optB88-vdW on rev-vdW-DF2 geometries predicts that an ordered monolayer of the thiol C6HF5S (R-SH → RS* + ½ H2, R = pentafluorophenyl) on bare Au(111) (3.92 molecules per nm², 2 per cell) (remark: not checked against measurements; noisy by about 0.05 eV; without the herringbone reconstruction) has a work function of the uncoated surface of 5.51 eV.

transition-state theory on r2SCAN+rVV10 predicts that the etch step F2(g) → F (on a further Si and a further Si) + F (on the site's neighbour Si), with the surface's Si-Si parted (the first reaction of F2 near the Si-Si dimer bond of (*O)2(*SiF)SiF; O inserted in two of its back bonds) on (2×1) Si(100) with one fluorine atom chemisorbed on each atom of the surface dimers (1.18 nm² cell) (remark: this method missed its lab check on barriers; another bond may react more easily) has a log10 of the rate of crossing the barrier in s⁻¹ (from the gas at 1 Torr, per free site, 250 °C) of 4.4 and a log10 of the rate of crossing the barrier in s⁻¹ (from the gas at 1 Torr, per free site, 600 °C) of 4.2.

scalar-relativistic Hartree-Fock gives a single gas-phase pair of neutral Sc and Ru atoms (lowest electronic state found, relative to the separate atoms) (remark: not checked against measurements) an interaction energy (1.2 Å apart) of 40.38 eV, an interaction energy (1.3 Å apart) of 24.51 eV, an interaction energy (1.4 Å apart) of 14.83 eV, an interaction energy (1.5 Å apart) of 9.097 eV, an interaction energy (1.6 Å apart) of 5.861 eV and an interaction energy (1.8 Å apart) of 2.805 eV.

DFT (LDA) gives polar orthorhombic HfO2 with Ce substituting for 6.25% of the cations ((111) film at -3% biaxial strain, one quasi-random Hf30Ce2O64 cell, lowest unconstrained path found for polarization reversal in 32 formula units) (remark: not checked against measurements; the path passes a structure below both polar states; the saddle is unconfirmed) a switching barrier of 14.2 meV per formula unit.

PBE0-D3(BJ)//ωB97X-D3(BJ) predicts that the gas-phase dissociative electron attachment e⁻ + MoO2Cl2(NMe3) → MoOCl2(NMe3)⁻ + O (remark: not checked against measurements) has a thermochemical threshold energy at 0 K of 4.45 eV.

r2SCAN+rVV10 predicts that a free-standing (011) slab of polar orthorhombic (Pca21) Hf0.5Zr0.5O2 with 4 cation layers (polar axis c, Hf and Zr in alternate planes, with 3 H2O taken up on each face and 1 × (H⁺ taken off on the positive face and H⁺ added on the negative face) per 37 Å² cell) (remark: not checked against measurements) has a surface energy (mean of both faces, relative to the crystal and free H2O at 0 K) of -0.1 J/m², an energy relative to the bulk monoclinic (P21/c) phase and free H2O at 0 K of -13.3 meV per cation, an energy of the crystal that it was cut from relative to the bulk monoclinic (P21/c) phase of 38.7 meV per cation and an energy change from the bare film (per cell, taking up H2O, negative if favorable) of -9.884 eV.

r2SCAN-D4//ωB97X-D3(BJ) predicts that the gas-phase ion-pair formation e⁻ + ZnEt(NEtMe) → Zn(NEtMe)⁻ + C2H5⁺ + e⁻ (remark: not checked against measurements) has a thermochemical threshold energy at 0 K of 9.74 eV.

r2SCAN+rVV10 predicts that Al adatom on freestanding h-BN (monolayer) with a Stone-Wales bond-rotation defect (at its deepest site) (remark: the atom heals the defect) has a height above the sheet's mid-plane of 2.71 Å, a Bader charge of Al of 0.11 e, a Hirshfeld moment of Al of 0.75 μB, a net spin moment of 1 μB, a shortest Al-N distance of 2.68 Å and a shortest Al-B distance of 3.02 Å.

a mean-field microkinetic model on RPBE//rev-vdW-DF2 (worse than guessing on published processes) gives thermal ALD Rh on Rh(111), pulse sequence [RhCl(CO)2]2 → CH3CH2OH (doses: 10 Pa for 2 s then 100 Pa for 10 s, with 5 s purges) (remark: this model missed its lab check; the model has no sink for the precursor's carbon, so any that stays limits growth; no growth of Rh; that may be false, as this functional puts deposition too far uphill) a net Rh growth per cycle (100 °C) of 0.0059 atoms/nm².

PBE0-D3(BJ)/SMD//B3LYP-D4 with no outer waters predicts that [Pt(H2O)4]²⁺(aq) + C2H3N3(aq) ⇌ [Pt(C2H3N3)(H2O)3]²⁺(aq) + H2O (ligand, in any protonation state: 1,2,4-triazole) (remark: the same calculation in ωB97M-V/SMD missed its lab check; the method's mean absolute error on like measurements is 8.8 log units) has a log10 of the binding constant at 25 °C of 13.7.

rev-vdW-DF2//r2SCAN+rVV10 predicts that the reaction HfCp2Me2 → Hf(C5H5)2Me* + Me* (HfCp2Me2 = bis(cyclopentadienyl)dimethylhafnium) at a full inhibitor layer of acetic acid (bound by AcOH → C2H3O2* + ½ H2; 7.4 per nm²) on W(110) (clean surface) (1.48 nm² cell) (remark: not checked against measurements; from a constrained structure, not a true saddle) has a transition-state energy (relative to the separated reactants) of 6.93 eV, an activation barrier (from the adsorbed state) of 7.34 eV and a shift of the transition-state energy by the inhibitor (inhibited less uninhibited surface, each at its best site) of 8.81 eV.

r2SCAN+rVV10 predicts that Br2 on clean CoSi2(111) with a Si-Co-Si trilayer termination (coverage 0.91 per nm², reacted: split into 2 × Br (on Co and Si), 1 Br-Br bond opened) (remark: not checked against measurements) has a reactive adsorption energy from the gas (negative if exothermic) of -3.81 eV.

DD-PBE0 gives molecular O2 trapped interstitially in an amorphous In/Ga/Zn oxide, In:Ga:Zn = 1:3:2 (Fermi level at the conduction band minimum, against O2 gas) (remark: a learned potential made the glass; not checked against measurements, and a related check on crystals missed; without dispersion) a standard deviation over sites beside voids of the formation energy (charge 0) of 0.30 eV, a standard deviation over sites beside voids of the formation energy (charge -1) of 0.24 eV and a standard deviation over sites beside voids of the formation energy (charge -2) of 0.37 eV.

scalar-relativistic Hartree-Fock predicts that a single gas-phase pair of neutral Zr and Pd atoms (lowest electronic state found, head-on collision, by centre-of-mass energy) (remark: not checked against measurements) has a distance of closest approach (at 1 eV) of 2.019 Å, a distance of closest approach (at 3 eV) of 1.848 Å, a distance of closest approach (at 10 eV) of 1.616 Å, a distance of closest approach (at 30 eV) of 1.391 Å, a distance of closest approach (at 100 eV) of 1.135 Å and a distance of closest approach (at 300 eV) of 0.912 Å.

optB88-vdW//r2SCAN+rVV10 gives an inhibitor layer of hexanethiol (bound by HexSH + OH* → C6H13S* + H2O) on amorphous SiO2 surface bearing 4.1 OH groups per nm² (1.45 nm² cell) (remark: r2SCAN+rVV10 missed its lab check on layers' densities and losses; one patch of a glass that a learned potential made; the slab has a lower form; this layer may not form) a reaction energy per added molecule (from 0 to 0.7 per nm²) of -0.29 eV, a reaction energy per added molecule (from 0.7 to 1.4 per nm²) of 0.08 eV, a reaction energy per added molecule (from 1.4 to 2.1 per nm²) of -0.03 eV and a reaction energy per added molecule (from 2.1 to 2.8 per nm²) of 0.14 eV.

RPBE ΔSCF on r2SCAN+rVV10 geometries predicts that a surface Ni atom (bonded to 6 Al and 4 Ni, and to 2 C of the adsorbate; 0.1 Å above the adsorbate-free surface's top heavy atom; one of 2 alike) beside intact adsorbed CpH on bare NiAl(110) (coverage 1.08 per nm²) (remark: its lab check passed, but had no case like this) has a core-level Ni 2p3/2 binding energy (from the Fermi level, calibrated to one measured line) of 853.00 eV and a core-level Ni 2p3/2 binding-energy shift (relative to the substrate's own line) of 0.13 eV.

DFT (r2SCAN) gives an O vacancy capturing one H in amorphous Ga-Zn-O (Ga:Zn = 1:1) (charge 0, with H bonded to Ga at 1.67 Å, Ga at 1.79 Å, and 2.68 Å from the nearest O) (remark: a learned potential made the glass) a Bader charge of H of -0.44 e.

r2SCAN with HSE06 band edges gives the As_i defect in CN4Si2 (space group Aea2) (remark: a lower state may be missing; the host's gap may be too narrow) a transition level above valence band (+1/0) of 2.23 eV, a transition level below conduction band (+1/0) of 3.54 eV, a transition level above valence band (0/-1) of 2.95 eV and a transition level below conduction band (0/-1) of 2.83 eV.

B3LYP-D4/C-PCM gives the intermediate in the aqueous cleavage of the Si-Br bond of Si(SiH3)3-Br (a cluster model of silicon after a halogen's etch) by HO2⁻ (keeping its O-O bond) (3 further explicit waters, etchant at 1 mol/L, associative path; at this point: adduct) a Si-Br distance (bond to the leaving group) of 2.811 Å, a Si-O distance (new bond) of 1.860 Å and an angle between the new bond and the bond to the leaving group of 178 degrees.

RPBE gives S at the Σ5 (001) twist grain boundary in fcc Cu (one solute atom per 0.64 nm²) (remark: only its sign in r2SCAN was checked against measurements) a Rice-Wang change in the work of separation per solute atom (negative if embrittling) (solute left where the cleavage finds it) of -1.48 eV.

a collision-limit estimate on ωB97M(2)//PBE0-D3(BJ) predicts that the gas-phase reaction Mg(iBu)Cl → MgCl + iBu (remark: not checked against measurements) has a log10 of an upper bound on the high-pressure rate constant in s⁻¹ (200 °C) of -8.5, a log10 of an upper bound on the high-pressure rate constant in s⁻¹ (300 °C) of -3.7 and a log10 of an upper bound on the high-pressure rate constant in s⁻¹ (400 °C) of -0.4.

r2SCAN+rVV10 gives a single Pd atom on unsupported pristine single-layer graphene at 4% equibiaxial tensile strain (where it lands, in a periodic sheet of 72 atoms) a work function (on the atom's side) of 4.23 eV.

RPBE on r2SCAN+rVV10 geometries gives a single Li atom on unsupported pristine monolayer hexagonal BN at 6% equibiaxial tensile strain (remark: the same calculation in r2SCAN+rVV10 missed its lab check) a binding energy (at its deepest site, against the free atom, positive if bound) of -0.04 eV and an energy relative to the free atom (at the transition state for passing through) of 4.36 eV.

r2SCAN+rVV10 gives the etch reaction InF3(s) + 2 CO(g) → InF3(CO)2(g) of InF3 (bulk) (space group R-3c) an overall reaction energy per atom removed of 2.65 eV.